Q: What does scalar-relativistic LDA give for a pair of neutral Ga and In atoms in vacuum (zero of energy at infinitely separated atoms, lowest electronic state obtained) (remark: not checked against measurements)?
A: The interatomic potential at 0.7 Å is 702.3 eV, the interatomic potential at 0.8 Å is 432.5 eV, the interatomic potential at 0.9 Å is 272.4 eV, the interatomic potential at 1 Å is 169.5 eV, the interatomic potential at 1.1 Å is 105.1 eV and the interatomic potential at 1.2 Å is 65.66 eV.

Task: estimate the scalar-relativistic PBE0 result for a pair of neutral Mg and Ti atoms in vacuum (zero of energy at infinitely separated atoms, lowest electronic state obtained) (remark: not checked against measurements).
Answer: interatomic potential at 1 Å 67.76 eV, interatomic potential at 1.1 Å 44.57 eV, interatomic potential at 1.2 Å 29.59 eV, interatomic potential at 1.3 Å 20.10 eV, interatomic potential at 1.4 Å 14.09 eV and interatomic potential at 1.5 Å 10.18 eV

Q: What does scalar-relativistic LDA give for a pair of neutral Zn and In atoms in vacuum (zero of energy at infinitely separated atoms, lowest electronic state obtained) (remark: not checked against measurements)?
A: The interatomic potential at 1.3 Å is 41.69 eV, the interatomic potential at 1.4 Å is 26.93 eV, the interatomic potential at 1.5 Å is 17.33 eV, the interatomic potential at 1.6 Å is 11.11 eV, the interatomic potential at 1.8 Å is 4.327 eV and the interatomic potential at 2 Å is 1.337 eV.

Task: estimate the scalar-relativistic r2SCAN result for an isolated pair of neutral Ar and Sc atoms (lowest electronic state found, relative to the separate atoms) (remark: not checked against measurements).
Answer: interatomic potential at 3 Å 0.151 eV, interatomic potential at 3.25 Å 0.090 eV and interatomic potential at 3.5 Å 0.051 eV

Q: What does scalar-relativistic ωB97M-V give for a pair of neutral Sn and Au atoms in vacuum (zero of energy at infinitely separated atoms, lowest electronic state obtained) (remark: not checked against measurements)?
A: The interatomic potential at 0.9 Å is 511.2 eV, the interatomic potential at 1 Å is 325.3 eV, the interatomic potential at 1.1 Å is 210.3 eV, the interatomic potential at 1.2 Å is 137.4 eV, the interatomic potential at 1.3 Å is 88.68 eV and the interatomic potential at 1.4 Å is 57.04 eV.

Q: What does scalar-relativistic LDA give for a pair of neutral P and Ni atoms in vacuum (zero of energy at infinitely separated atoms, lowest electronic state obtained) (remark: not checked against measurements)?
A: The interatomic potential at 0.5 Å is 806.0 eV, the interatomic potential at 0.6 Å is 464.6 eV, the interatomic potential at 0.7 Å is 266.2 eV, the interatomic potential at 0.8 Å is 148.8 eV, the interatomic potential at 0.9 Å is 84.84 eV and the interatomic potential at 1 Å is 49.37 eV.

Task: estimate the scalar-relativistic PBE0 result for an isolated pair of neutral Ne atoms (lowest electronic state found, relative to the separate atoms) (remark: the same calculation in r2SCAN missed its lab check on noble gases' repulsion below 80 eV).
Answer: interatomic potential at 0.35 Å 731.8 eV, interatomic potential at 0.4 Å 513.7 eV, interatomic potential at 0.45 Å 367.8 eV, interatomic potential at 0.5 Å 268.6 eV, interatomic potential at 0.6 Å 152.5 eV and interatomic potential at 0.7 Å 95.01 eV

Task: estimate the scalar-relativistic r2SCAN result for a pair of neutral S and Ar atoms in vacuum (zero of energy at infinitely separated atoms, lowest electronic state obtained) (remark: not checked against measurements).
Answer: interatomic potential at 1.6 Å 5.562 eV, interatomic potential at 1.8 Å 2.650 eV, interatomic potential at 2 Å 1.640 eV, interatomic potential at 2.2 Å 1.389 eV, interatomic potential at 2.4 Å 0.715 eV and interatomic potential at 2.6 Å 0.337 eV